DFT results

InGaZnO<sub>4</sub> quenched into the amorphous state at 3 K ps⁻¹, Ga atom (bonded to 4 O; 3.84 Å from the defect) at interstitial H (charge -1; as H on metal; nearest metals Zn at 1.8 Å, Zn at 2.0 Å, Ga at 2.0 Å, Ga at 2.8 Å and Zn at 3.1 Å) by HSE06 on r2SCAN geometries (remark: such values missed their lab check; a learned potential made the glass; usually not the lowest form at this charge; the sign means little, as η is near 1) => ⁷¹Ga C_Q -25.1 MHz